monoclinic ordered GaP₀.₆As₀.₄ in C2 by HSE06 => onset of strong absorption (10 per μm) 3.070 eV, reflectance at 589 nm 30.38 %, refractive index at 589 nm 3.456, extinction coefficient at 589 nm 0.003, refractive index at 193 nm 2.026, extinction coefficient at 193 nm 2.808
Ca3N2 in P63/mmc by PBEsol => onset of strong absorption (10 per μm) 2.257 eV, reflectance at 589 nm 24.67 %, refractive index at 589 nm 2.910, extinction coefficient at 589 nm 0.405, refractive index at 193 nm 2.133, extinction coefficient at 193 nm 1.012
triclinic ordered BAl₁.₅In₀.₅N₃ in P1 by HSE06 => onset of strong absorption (10 per μm) 4.912 eV, reflectance at 589 nm 15.24 %, refractive index at 589 nm 2.281, extinction coefficient at 589 nm 0.000, refractive index at 193 nm 2.761, extinction coefficient at 193 nm 0.698
KNaLiCu3P2 in R3m by r²SCAN => onset of strong absorption (10 per μm) 1.360 eV, refractive index at 589 nm 2.793, refractive index at 193 nm 1.509, extinction coefficient at 193 nm 1.518
monoclinic RuO₄ in C2/c by r2SCAN+D3(BJ) => onset of strong absorption (10 per μm) 2.803 eV, reflectance at 589 nm 23.22 %, refractive index at 589 nm 2.860, extinction coefficient at 589 nm 0.000, refractive index at 193 nm 1.759, extinction coefficient at 193 nm 1.469
beta-GaSe, -1% axial strain in the [0001] direction by rev-vdW-DF2 => onset of strong absorption (10 per μm) 2.614 eV, reflectance at 589 nm 30.66 %, refractive index at 589 nm 3.472, extinction coefficient at 589 nm 0.173, refractive index at 193 nm 2.117, extinction coefficient at 193 nm 2.518 [experimental value: unstrained GaSe (phase not stated): refractive index 2.75 (single crystal, at 1547 nm)]
tetragonal CaHfN₂ in P4/nmm by r2SCANh => onset of strong absorption (10 per μm) 3.946 eV, reflectance at 589 nm 18.23 %, refractive index at 589 nm 2.490, extinction coefficient at 589 nm 0.000, refractive index at 193 nm 2.301, extinction coefficient at 193 nm 1.238
tetragonal ordered InP₀.₂₅As₀.₅Sb₀.₂₅ in I4̄ by r²SCAN => onset of strong absorption (10 per μm) 1.732 eV, reflectance at 589 nm 39.32 %, refractive index at 589 nm 3.942, extinction coefficient at 589 nm 1.250, refractive index at 193 nm 1.071, extinction coefficient at 193 nm 2.352
orthorhombic ordered Ga₀.₅Al₀.₅P₀.₆₂₅As₀.₃₇₅ in Pmm2, at 8 gigapascals by HSE06 => onset of strong absorption (10 per μm) 3.677 eV, reflectance at 589 nm 26.36 %, refractive index at 589 nm 3.111, extinction coefficient at 589 nm 0.002, refractive index at 193 nm 2.134
tetragonal Ag₃Zn₂F₇ in I4/mmm, at 16 gigapascals by r²SCAN => onset of strong absorption (10 per μm) 4.739 eV, reflectance at 589 nm 7.283 %, refractive index at 589 nm 1.739, extinction coefficient at 589 nm 0.001, refractive index at 193 nm 1.718, extinction coefficient at 193 nm 0.399
hexagonal ordered Cd₀.₅Zn₀.₅S₀.₅Se₀.₅ in P6₃mc by HSE06 => onset of strong absorption (10 per μm) 3.786 eV, reflectance at 589 nm 17.77 %, refractive index at 589 nm 2.458, extinction coefficient at 589 nm 0.003, refractive index at 193 nm 2.603, extinction coefficient at 193 nm 1.204
18R-ZnS in R3m by PBEsol (remark: doubtful) => onset of strong absorption (10 per μm) 3.587 eV, extinction coefficient at 589 nm 0.020
chalcopyrite MgSiP2 in I-42d by PBEsol => onset of strong absorption (10 per μm) 2.643 eV, reflectance at 589 nm 32.77 %, refractive index at 589 nm 3.677, extinction coefficient at 589 nm 0.047, refractive index at 193 nm 1.466, extinction coefficient at 193 nm 2.604
rhombohedral Ag₃GeF₇ in R3m by r2SCANh => onset of strong absorption (10 per μm) 3.998 eV, reflectance at 589 nm 7.380 %, refractive index at 589 nm 1.746, extinction coefficient at 589 nm 0.000, refractive index at 193 nm 1.569, extinction coefficient at 193 nm 0.294
Mg4ZnHgAs4 in P3m1 by TASK => onset of strong absorption (10 per μm) 2.254 eV, reflectance at 589 nm 33.24 %, refractive index at 589 nm 3.700, extinction coefficient at 589 nm 0.278, refractive index at 193 nm 1.772, extinction coefficient at 193 nm 2.616
pyrite-type GeN₂, -2% axial strain in the [111] direction by r²SCAN => onset of strong absorption (10 per μm) 4.130 eV, reflectance at 589 nm 19.98 %, refractive index at 589 nm 2.617, extinction coefficient at 589 nm 0.000, refractive index at 193 nm 3.341, extinction coefficient at 193 nm 1.317
rhombohedral ordered Mg₀.₅Zn₀.₅S₀.₇₅Se₀.₂₅ in R3m by SCAN+rVV10 => onset of strong absorption (10 per μm) 4.087 eV, reflectance at 589 nm 16.39 %, refractive index at 589 nm 2.361, extinction coefficient at 589 nm 0.000, refractive index at 193 nm 2.418, extinction coefficient at 193 nm 1.720
cubic CaH₂ in Fm3̄m by HSE06 => onset of strong absorption (10 per μm) 4.498 eV, reflectance at 589 nm 9.461 %, refractive index at 589 nm 1.888, extinction coefficient at 589 nm 0.000, refractive index at 193 nm 1.454, extinction coefficient at 193 nm 1.056
monoclinic Au₂HgSiS₃Se in Cm by mBJ => onset of strong absorption (10 per μm) 2.594 eV, reflectance at 589 nm 24.53 %, refractive index at 589 nm 2.960, extinction coefficient at 589 nm 0.086, refractive index at 193 nm 1.963, extinction coefficient at 193 nm 1.444
8H-SiC in P6₃mc, shear strain of +3.6% between the [112̄0] and [11̄00] directions by TM => onset of strong absorption (10 per μm) 4.509 eV, reflectance at 589 nm 22.59 %, refractive index at 589 nm 2.811, extinction coefficient at 589 nm 0.000, refractive index at 193 nm 3.820, extinction coefficient at 193 nm 1.928 [experimental value: unstrained SiC (α, wurtzite, P63mc): refractive index 2.65 (300 K)]
rhombohedral Tl₆WO₁₂ in R3̄, shear strain of +4.5% between the [112̄0] and [0001] directions by PBEsol => onset of strong absorption (10 per μm) 2.029 eV, reflectance at 589 nm 29.64 %, refractive index at 589 nm 3.281, extinction coefficient at 589 nm 0.572, refractive index at 193 nm 1.774, extinction coefficient at 193 nm 0.818
cubic Fr₂TeCl₆ in Fm3̄m by HSE06 => onset of strong absorption (10 per μm) 3.797 eV, reflectance at 589 nm 10.13 %, refractive index at 589 nm 1.934, extinction coefficient at 589 nm 0.000, refractive index at 193 nm 2.059, extinction coefficient at 193 nm 1.421
BaBi2PdO5 in P4/mbm by Hartree-Fock => onset of strong absorption (10 per μm) 10.56 eV, reflectance at 589 nm 10.14 %, refractive index at 589 nm 1.935, extinction coefficient at 589 nm 0.000, refractive index at 193 nm 2.076, extinction coefficient at 193 nm 0.000
SrGe2Br6 in C2/m by rev-vdW-DF2 => onset of strong absorption (10 per μm) 3.308 eV, reflectance at 589 nm 19.38 %, refractive index at 589 nm 2.573, extinction coefficient at 589 nm 0.000, refractive index at 193 nm 1.128, extinction coefficient at 193 nm 1.020
trigonal MgGeF₆ in P3̄1c by HSE06 => onset of strong absorption (10 per μm) 9.144 eV, reflectance at 589 nm 2.546 %, refractive index at 589 nm 1.380, extinction coefficient at 589 nm 0.000, refractive index at 193 nm 1.440, extinction coefficient at 193 nm 0.000
ZrSnSi2O8 in I-4, -1.5% biaxial strain in the (001) plane by HSE06 => onset of strong absorption (10 per μm) 5.713 eV, reflectance at 589 nm 10.21 %, refractive index at 589 nm 1.939, extinction coefficient at 589 nm 0.000, refractive index at 193 nm 2.239, extinction coefficient at 193 nm 0.346
Pb2SnZr3O9 in Cmmm by HSE06 => onset of strong absorption (10 per μm) 3.991 eV, reflectance at 589 nm 18.76 %, refractive index at 589 nm 2.528, extinction coefficient at 589 nm 0.000, refractive index at 193 nm 2.713, extinction coefficient at 193 nm 1.756
monoclinic CdNb₂O₆ in C2/m by LAK => onset of strong absorption (10 per μm) 4.619 eV, reflectance at 589 nm 14.43 %, refractive index at 589 nm 2.225, extinction coefficient at 589 nm 0.000, refractive index at 193 nm 2.112, extinction coefficient at 193 nm 1.481
monoclinic ordered HfPtS₁.₅Se₂.₅ in Pm by rev-vdW-DF2 => onset of strong absorption (10 per μm) 1.393 eV, reflectance at 589 nm 55.29 %, refractive index at 589 nm 4.297, extinction coefficient at 589 nm 3.222, refractive index at 193 nm 2.257, extinction coefficient at 193 nm 2.088
chalcopyrite CuBSe2 in I-42d, -1.5% biaxial strain in the (001) plane by r²SCAN => onset of strong absorption (10 per μm) 2.716 eV, reflectance at 589 nm 30.03 %, refractive index at 589 nm 3.425, extinction coefficient at 589 nm 0.001, refractive index at 193 nm 2.707, extinction coefficient at 193 nm 1.684
triclinic BaAg₂SnSe₃Te in P1 by MS-B86bl => onset of strong absorption (10 per μm) 1.911 eV, reflectance at 589 nm 28.62 %, refractive index at 589 nm 3.197, extinction coefficient at 589 nm 0.548, refractive index at 193 nm 1.458, extinction coefficient at 193 nm 1.922
rhombohedral La₆IrO₁₂ in R3̄, under biaxial strain of +3% in the (0001) plane, other dimensions fixed by PBEsol => onset of strong absorption (10 per μm) 1.473 eV, reflectance at 589 nm 20.46 %, refractive index at 589 nm 1.895, extinction coefficient at 589 nm 1.072, refractive index at 193 nm 2.643, extinction coefficient at 193 nm 1.239